amorphous Al-Na-O (cation ratio Al:Na = 71:29) by r2SCAN (remark: a learned potential made the glass) → static k value 7.184
amorphous Al-Sr-O (cation ratio Al:Sr = 68:32) by r2SCAN (remark: a learned potential made the glass) → static k value 9.674
amorphous Al-Si-O (cation ratio Al:Si = 56:44) by r2SCAN (remark: a learned potential made the glass) → static k value 6.470
amorphous Ti/Ga-doped Ta2O5 (8 cation % Ti and 6 cation % Ga) by r2SCAN (remark: a learned potential made the glass) → static k value 17.663
amorphous Nb58Zr42 oxide by r2SCAN (remark: a learned potential made the glass) → static k value 21.356
amorphous ITZO (Sn:In:Zn = 72:19:9) by r2SCAN (remark: a learned potential made the glass) → static k value 14.497